PET-OMat-S (machine-learned potential) gives Hg3CdSn4S8 (P-3m1, no. 164) (remark: doubtful: the cell and its end members may not have kept one structure) an energy of mixing ΔE_mix (reference states: SnHgS2 and SnCdS2, both in space group P-3m1) of 54.04 meV per atom.